| Compound | Symmetry | Case | Method | Theoretical largest spacing between adjacent energy levels near the Fermi level [eV] | Theoretical energy gap between occupied and unoccupied states [eV] |
|---|---|---|---|---|---|
| Rb2PdH6 | Fm-3m | neutral H vacancy, 36-atom cell | DFT-r2SCAN | 1.783 | 1.231 |